Simulation summary

the Zn$_{x}$Cd$_{1-x}$Se (x = 0.4375)/Zn$_{x}$Mg$_{1-x}$Se (x = 0.125) heterojunction grown on InP(001) was studied in HSE06+SOC, where its conduction band offset ΔE$_{c}$ (positive if lower in Zn$_{0.4375}$Cd$_{0.5625}$Se) equals 0.872 eV, its valence band offset ΔE$_{v}$ (positive if lower in Zn$_{0.125}$Mg$_{0.875}$Se) equals 0.739 eV, its calculated band gap of Zn$_{0.4375}$Cd$_{0.5625}$Se equals 1.68 eV and its calculated band gap of Zn$_{0.125}$Mg$_{0.875}$Se equals 3.30 eV.
InAs0.4375P0.5625/In0.5Al0.5As on InP(001) was studied in HSE06+SOC, where its conduction band offset ΔE$_{c}$ (positive if lower in InAs$_{0.4375}$P$_{0.5625}$) equals 0.431 eV, its valence band offset ΔE$_{v}$ (positive if lower in In$_{0.5}$Al$_{0.5}$As) equals 0.102 eV, its calculated band gap of InAs$_{0.4375}$P$_{0.5625}$ equals 0.896 eV and its calculated band gap of In$_{0.5}$Al$_{0.5}$As equals 1.43 eV.
Within HSE06+SOC, the In$_{x}$Al$_{1-x}$As (x = 0.625)/Al$_{0.25}$Ga$_{0.75}$As$_{0.9375}$Sb$_{0.0625}$ heterojunction grown on InP(001) is found to have a conduction band offset ΔE$_{c}$ (positive if lower in In$_{0.625}$Al$_{0.375}$As) of 0.0623 eV, a valence band offset ΔE$_{v}$ (positive if lower in Al$_{0.25}$Ga$_{0.75}$As$_{0.9375}$Sb$_{0.0625}$) of -0.252 eV, a calculated band gap of In$_{0.625}$Al$_{0.375}$As of 1.15 eV and a calculated band gap of Al$_{0.25}$Ga$_{0.75}$As$_{0.9375}$Sb$_{0.0625}$ of 0.959 eV.
Zn0.1875Cd0.8125Se/Cd0.5625Mg0.4375Se on Zn0.125Cd0.875Se(001) was studied in HSE06+SOC, where its conduction band offset ΔE$_{c}$ (positive if lower in Zn$_{0.1875}$Cd$_{0.8125}$Se) equals 0.423 eV, its valence band offset ΔE$_{v}$ (positive if lower in Cd$_{0.5625}$Mg$_{0.4375}$Se) equals 0.305 eV, its calculated band gap of Zn$_{0.1875}$Cd$_{0.8125}$Se equals 1.48 eV and its calculated band gap of Cd$_{0.5625}$Mg$_{0.4375}$Se equals 2.21 eV.
the β-Al$_{0.25}$In$_{0.25}$Ga$_{1.5}$O$_{3}$/β-AlIn$_{x}$Ga$_{1-x}$O$_{3}$ (x = 0.5) heterojunction grown on β-Al$_{0.25}$In$_{0.25}$Ga$_{1.5}$O$_{3}$($\bar{2}$01) was studied in a dielectric-dependent hybrid+SOC, where its conduction band offset ΔE$_{c}$ (positive if lower in β-Al$_{0.25}$In$_{0.25}$Ga$_{1.5}$O$_{3}$) equals 0.255 eV, its calculated band gap of β-Al$_{0.25}$In$_{0.25}$Ga$_{1.5}$O$_{3}$ equals 4.95 eV and its calculated band gap of β-AlIn$_{0.5}$Ga$_{0.5}$O$_{3}$ equals 5.14 eV.
the In$_{x}$Ga$_{1-x}$As (x = 0.5625)/In$_{0.25}$Al$_{0.75}$As$_{0.875}$Sb$_{0.125}$ heterojunction grown on InP(001) was studied in HSE06+SOC, where its conduction band offset ΔE$_{c}$ (positive if lower in In$_{0.5625}$Ga$_{0.4375}$As) equals 0.846 eV, its valence band offset ΔE$_{v}$ (positive if lower in In$_{0.25}$Al$_{0.75}$As$_{0.875}$Sb$_{0.125}$) equals 0.208 eV, its calculated band gap of In$_{0.5625}$Ga$_{0.4375}$As equals 0.601 eV and its calculated band gap of In$_{0.25}$Al$_{0.75}$As$_{0.875}$Sb$_{0.125}$ equals 1.66 eV.
Within a dielectric-dependent hybrid+SOC, the AgNbO$_{3}$/KNbO$_{3}$ heterojunction grown on Ba$_{0.5}$Pb$_{0.5}$TiO$_{3}$(001) (remark: this method failed a lab check: barrier for electrons) is found to have a conduction band offset ΔE$_{c}$ (positive if lower in AgNbO$_{3}$) of -0.00815 eV.
the NaSbO$_{3}$/BiGaO$_{3}$ heterojunction grown on LaGaO$_{3}$(001) was studied in a dielectric-dependent hybrid+SOC (remark: this method failed a lab check: barrier for electrons), where its conduction band offset ΔE$_{c}$ (positive if lower in NaSbO$_{3}$) equals 1.53 eV.
the In$_{x}$Ga$_{1-x}$As (x = 0.8125)/In$_{0.5}$Al$_{0.5}$As$_{0.875}$P$_{0.125}$ heterojunction grown on InP(001) was studied in HSE06+SOC, where its conduction band offset ΔE$_{c}$ (positive if lower in In$_{0.8125}$Ga$_{0.1875}$As) equals 0.686 eV, its valence band offset ΔE$_{v}$ (positive if lower in In$_{0.5}$Al$_{0.5}$As$_{0.875}$P$_{0.125}$) equals 0.398 eV, its calculated band gap of In$_{0.8125}$Ga$_{0.1875}$As equals 0.421 eV and its calculated band gap of In$_{0.5}$Al$_{0.5}$As$_{0.875}$P$_{0.125}$ equals 1.51 eV.
Si0.8125Ge0.1875/Si0.5Ge0.5 on Si(110) was studied in HSE06+SOC, where its conduction band offset ΔE$_{c}$ (positive if lower in Si$_{0.8125}$Ge$_{0.1875}$) equals 0.0697 eV, its valence band offset ΔE$_{v}$ (positive if lower in Si$_{0.5}$Ge$_{0.5}$) equals -0.331 eV, its calculated band gap of Si$_{0.8125}$Ge$_{0.1875}$ equals 0.955 eV and its calculated band gap of Si$_{0.5}$Ge$_{0.5}$ equals 0.693 eV.
Within HSE06+SOC, the Ge$_{1-x}$Sn$_{x}$ (x = 0.09375)/Si$_{1-x}$Ge$_{x}$ (x = 0.75) heterojunction grown on Si$_{0.25}$Ge$_{0.75}$(001) is found to have a conduction band offset ΔE$_{c}$ (positive if lower in Ge$_{0.90625}$Sn$_{0.09375}$) of 0.0399 eV, a valence band offset ΔE$_{v}$ (positive if lower in Si$_{0.25}$Ge$_{0.75}$) of 0.456 eV, a calculated band gap of Ge$_{0.90625}$Sn$_{0.09375}$ of 0.428 eV and a calculated band gap of Si$_{0.25}$Ge$_{0.75}$ of 0.925 eV.
Within a dielectric-dependent hybrid+SOC, the β-(Al$_{x}$Ga$_{1-x}$)$_{2}$O$_{3}$ (x = 0.25)/β-(Al$_{x}$In$_{1-x}$)$_{2}$O$_{3}$ (x = 0.75) heterojunction grown on β-Al$_{0.5}$Ga$_{1.5}$O$_{3}$($\bar{2}$01) is found to have a conduction band offset ΔE$_{c}$ (positive if lower in β-Al$_{0.5}$Ga$_{1.5}$O$_{3}$) of 0.575 eV, a calculated band gap of β-Al$_{0.5}$Ga$_{1.5}$O$_{3}$ of 5.55 eV and a calculated band gap of β-Al$_{1.5}$In$_{0.5}$O$_{3}$ of 6.10 eV.
Within HSE06+SOC, the Al$_{0.0625}$Ga$_{0.9375}$As$_{0.5625}$Sb$_{0.4375}$/In$_{x}$Al$_{1-x}$As (x = 0.4375) heterojunction grown on InP(001) is found to have a conduction band offset ΔE$_{c}$ (positive if lower in Al$_{0.0625}$Ga$_{0.9375}$As$_{0.5625}$Sb$_{0.4375}$) of 0.118 eV, a valence band offset ΔE$_{v}$ (positive if lower in In$_{0.4375}$Al$_{0.5625}$As) of 0.646 eV, a calculated band gap of Al$_{0.0625}$Ga$_{0.9375}$As$_{0.5625}$Sb$_{0.4375}$ of 0.764 eV and a calculated band gap of In$_{0.4375}$Al$_{0.5625}$As of 1.53 eV.
Within HSE06+SOC, the In$_{0.5}$Ga$_{0.5}$As$_{0.0625}$Sb$_{0.9375}$/In$_{x}$Al$_{1-x}$Sb (x = 0.125) heterojunction grown on In$_{0.125}$Al$_{0.875}$Sb(001) is found to have a conduction band offset ΔE$_{c}$ (positive if lower in In$_{0.5}$Ga$_{0.5}$As$_{0.0625}$Sb$_{0.9375}$) of 0.819 eV, a valence band offset ΔE$_{v}$ (positive if lower in In$_{0.125}$Al$_{0.875}$Sb) of 0.430 eV, a calculated band gap of In$_{0.5}$Ga$_{0.5}$As$_{0.0625}$Sb$_{0.9375}$ of 0.239 eV and a calculated band gap of In$_{0.125}$Al$_{0.875}$Sb of 1.49 eV.
Within HSE06+SOC, In0.1875Ga0.8125As0.25Sb0.75/AlAs0.1875Sb0.8125 on GaSb(001) is found to have a conduction band offset ΔE$_{c}$ (positive if lower in In$_{0.1875}$Ga$_{0.8125}$As$_{0.25}$Sb$_{0.75}$) of 0.677 eV, a valence band offset ΔE$_{v}$ (positive if lower in AlAs$_{0.1875}$Sb$_{0.8125}$) of 0.450 eV, a calculated band gap of In$_{0.1875}$Ga$_{0.8125}$As$_{0.25}$Sb$_{0.75}$ of 0.313 eV and a calculated band gap of AlAs$_{0.1875}$Sb$_{0.8125}$ of 1.44 eV.
Within HSE06+SOC, the GaSb/In$_{0.25}$Al$_{0.6875}$Ga$_{0.0625}$As heterojunction grown on AlAs$_{0.55}$Sb$_{0.45}$(001) is found to have a conduction band offset ΔE$_{c}$ (positive if lower in GaSb) of -0.122 eV, a valence band offset ΔE$_{v}$ (positive if lower in In$_{0.25}$Al$_{0.6875}$Ga$_{0.0625}$As) of 1.16 eV, a calculated band gap of GaSb of 0.650 eV and a calculated band gap of In$_{0.25}$Al$_{0.6875}$Ga$_{0.0625}$As of 1.69 eV.
the In$_{x}$Ga$_{1-x}$Sb (x = 0.5625)/In$_{x}$Al$_{1-x}$Sb (x = 0.25) heterojunction grown on In$_{0.25}$Al$_{0.75}$Sb(001) was studied in HSE06+SOC, where its conduction band offset ΔE$_{c}$ (positive if lower in In$_{0.5625}$Ga$_{0.4375}$Sb) equals 0.807 eV, its valence band offset ΔE$_{v}$ (positive if lower in In$_{0.25}$Al$_{0.75}$Sb) equals 0.402 eV, its calculated band gap of In$_{0.5625}$Ga$_{0.4375}$Sb equals 0.209 eV and its calculated band gap of In$_{0.25}$Al$_{0.75}$Sb equals 1.42 eV.
the In$_{0.4375}$Ga$_{0.5625}$As$_{0.375}$Sb$_{0.625}$/In$_{0.0625}$Al$_{0.9375}$As$_{0.9375}$Sb$_{0.0625}$ heterojunction grown on In$_{0.625}$Al$_{0.375}$As(001) was studied in HSE06+SOC, where its conduction band offset ΔE$_{c}$ (positive if lower in In$_{0.4375}$Ga$_{0.5625}$As$_{0.375}$Sb$_{0.625}$) equals 0.289 eV, its valence band offset ΔE$_{v}$ (positive if lower in In$_{0.0625}$Al$_{0.9375}$As$_{0.9375}$Sb$_{0.0625}$) equals 0.923 eV, its calculated band gap of In$_{0.4375}$Ga$_{0.5625}$As$_{0.375}$Sb$_{0.625}$ equals 0.328 eV and its calculated band gap of In$_{0.0625}$Al$_{0.9375}$As$_{0.9375}$Sb$_{0.0625}$ equals 1.54 eV.
Within HSE06+SOC, the In$_{x}$Ga$_{1-x}$N (x = 0.125)/GaN heterojunction grown on Al$_{0.375}$Ga$_{0.625}$N(10$\bar{1}$0) is found to have a conduction band offset ΔE$_{c}$ (positive if lower in In$_{0.125}$Ga$_{0.875}$N) of 0.352 eV, a calculated band gap of In$_{0.125}$Ga$_{0.875}$N of 2.86 eV and a calculated band gap of GaN of 3.35 eV.
Within HSE06+SOC, the Zn$_{x}$Cd$_{1-x}$Te (x = 0.3125)/MgSe$_{1-x}$Te$_{x}$ (x = 0.8125) heterojunction grown on Zn$_{0.375}$Cd$_{0.625}$Te(001) is found to have a conduction band offset ΔE$_{c}$ (positive if lower in Zn$_{0.3125}$Cd$_{0.6875}$Te) of 0.666 eV, a valence band offset ΔE$_{v}$ (positive if lower in MgSe$_{0.1875}$Te$_{0.8125}$) of 0.804 eV, a calculated band gap of Zn$_{0.3125}$Cd$_{0.6875}$Te of 1.40 eV and a calculated band gap of MgSe$_{0.1875}$Te$_{0.8125}$ of 2.87 eV.
the ZnTe/MgSe heterojunction grown on Zn$_{0.03}$Cd$_{0.97}$S(001) was studied in HSE06+SOC, where its conduction band offset ΔE$_{c}$ (positive if lower in ZnTe) equals -0.488 eV, its valence band offset ΔE$_{v}$ (positive if lower in MgSe) equals 2.00 eV, its calculated band gap of ZnTe equals 2.02 eV and its calculated band gap of MgSe equals 3.53 eV.
Within HSE06+SOC, the In$_{0.1875}$Ga$_{0.8125}$As$_{0.25}$Sb$_{0.75}$/AlAs heterojunction grown on In$_{0.9375}$Al$_{0.0625}$P(001) is found to have a conduction band offset ΔE$_{c}$ (positive if lower in In$_{0.1875}$Ga$_{0.8125}$As$_{0.25}$Sb$_{0.75}$) of 0.0208 eV, a valence band offset ΔE$_{v}$ (positive if lower in AlAs) of 1.20 eV, a calculated band gap of In$_{0.1875}$Ga$_{0.8125}$As$_{0.25}$Sb$_{0.75}$ of 0.459 eV and a calculated band gap of AlAs of 1.68 eV.
Within HSE06+SOC, the CdTe/Zn$_{x}$Mg$_{1-x}$Te (x = 0.375) heterojunction grown on CdTe(001) is found to have a conduction band offset ΔE$_{c}$ (positive if lower in CdTe) of 0.671 eV, a valence band offset ΔE$_{v}$ (positive if lower in Zn$_{0.375}$Mg$_{0.625}$Te) of 0.310 eV, a calculated band gap of CdTe of 1.27 eV and a calculated band gap of Zn$_{0.375}$Mg$_{0.625}$Te of 2.25 eV.
the In$_{0.5}$Al$_{0.3125}$Ga$_{0.1875}$As/Al$_{0.0625}$Ga$_{0.9375}$As$_{0.5}$Sb$_{0.5}$ heterojunction grown on InP(001) was studied in HSE06+SOC, where its conduction band offset ΔE$_{c}$ (positive if lower in In$_{0.5}$Al$_{0.3125}$Ga$_{0.1875}$As) equals 0.262 eV, its valence band offset ΔE$_{v}$ (positive if lower in Al$_{0.0625}$Ga$_{0.9375}$As$_{0.5}$Sb$_{0.5}$) equals -0.551 eV, its calculated band gap of In$_{0.5}$Al$_{0.3125}$Ga$_{0.1875}$As equals 1.11 eV and its calculated band gap of Al$_{0.0625}$Ga$_{0.9375}$As$_{0.5}$Sb$_{0.5}$ equals 0.824 eV.
Within HSE06+SOC, the In$_{x}$Ga$_{1-x}$As (x = 0.875)/AlAs heterojunction grown on In$_{0.375}$Al$_{0.625}$As(001) is found to have a conduction band offset ΔE$_{c}$ (positive if lower in In$_{0.875}$Ga$_{0.125}$As) of 0.767 eV, a valence band offset ΔE$_{v}$ (positive if lower in AlAs) of 0.596 eV, a calculated band gap of In$_{0.875}$Ga$_{0.125}$As of 0.376 eV and a calculated band gap of AlAs of 1.74 eV.
the Ge$_{1-x}$Sn$_{x}$ (x = 0.125)/Si$_{1-x}$Ge$_{x}$ (x = 0.375) heterojunction grown on Ge$_{0.9}$Sn$_{0.1}$(110) was studied in HSE06+SOC, where its conduction band offset ΔE$_{c}$ (positive if lower in Ge$_{0.875}$Sn$_{0.125}$) equals 0.0180 eV, its valence band offset ΔE$_{v}$ (positive if lower in Si$_{0.625}$Ge$_{0.375}$) equals 0.424 eV, its calculated band gap of Ge$_{0.875}$Sn$_{0.125}$ equals 0.295 eV and its calculated band gap of Si$_{0.625}$Ge$_{0.375}$ equals 0.737 eV.
Within HSE06+SOC, In0.3125Ga0.6875As/In0.3125Ga0.6875As0.5P0.5 on In0.3125Ga0.6875As0.5P0.5(001) is found to have a conduction band offset ΔE$_{c}$ (positive if lower in In$_{0.3125}$Ga$_{0.6875}$As) of 0.283 eV, a valence band offset ΔE$_{v}$ (positive if lower in In$_{0.3125}$Ga$_{0.6875}$As$_{0.5}$P$_{0.5}$) of 0.295 eV, a calculated band gap of In$_{0.3125}$Ga$_{0.6875}$As of 0.861 eV and a calculated band gap of In$_{0.3125}$Ga$_{0.6875}$As$_{0.5}$P$_{0.5}$ of 1.44 eV.
Within HSE06+SOC, AlAs/GaAs0.3125Sb0.6875 on In0.25Ga0.75As(110) is found to have a conduction band offset ΔE$_{c}$ (positive if lower in AlAs) of -0.0785 eV and a calculated band gap of AlAs of 1.92 eV.
Within HSE06+SOC, the In$_{x}$Al$_{1-x}$As (x = 0.5)/GaAs$_{1-x}$Sb$_{x}$ (x = 0.125) heterojunction grown on InP(001) is found to have a conduction band offset ΔE$_{c}$ (positive if lower in In$_{0.5}$Al$_{0.5}$As) of -0.316 eV, a valence band offset ΔE$_{v}$ (positive if lower in GaAs$_{0.875}$Sb$_{0.125}$) of -0.545 eV, a calculated band gap of In$_{0.5}$Al$_{0.5}$As of 1.43 eV and a calculated band gap of GaAs$_{0.875}$Sb$_{0.125}$ of 0.569 eV.
Within HSE06+SOC, the Zn$_{x}$Cd$_{1-x}$Se (x = 0.4375)/CdS heterojunction grown on Zn$_{0.4375}$Cd$_{0.5625}$Se(001) is found to have a conduction band offset ΔE$_{c}$ (positive if lower in Zn$_{0.4375}$Cd$_{0.5625}$Se) of -0.135 eV, a valence band offset ΔE$_{v}$ (positive if lower in CdS) of 0.514 eV, a calculated band gap of Zn$_{0.4375}$Cd$_{0.5625}$Se of 1.69 eV and a calculated band gap of CdS of 2.07 eV.
In0.8125Ga0.1875As/In0.75Al0.25As0.125P0.875 on In0.625Al0.375As(001) was studied in HSE06+SOC, where its conduction band offset ΔE$_{c}$ (positive if lower in In$_{0.8125}$Ga$_{0.1875}$As) equals 0.694 eV, its valence band offset ΔE$_{v}$ (positive if lower in In$_{0.75}$Al$_{0.25}$As$_{0.125}$P$_{0.875}$) equals 0.462 eV, its calculated band gap of In$_{0.8125}$Ga$_{0.1875}$As equals 0.412 eV and its calculated band gap of In$_{0.75}$Al$_{0.25}$As$_{0.125}$P$_{0.875}$ equals 1.57 eV.
Within HSE06+SOC, the GaAs$_{1-x}$Sb$_{x}$ (x = 0.8125)/AlAs heterojunction grown on Al$_{0.5}$Ga$_{0.5}$As$_{0.6875}$Sb$_{0.3125}$(110) is found to have a conduction band offset ΔE$_{c}$ (positive if lower in GaAs$_{0.1875}$Sb$_{0.8125}$) of 0.0781 eV, a valence band offset ΔE$_{v}$ (positive if lower in AlAs) of 1.31 eV, a calculated band gap of GaAs$_{0.1875}$Sb$_{0.8125}$ of 0.487 eV and a calculated band gap of AlAs of 1.87 eV.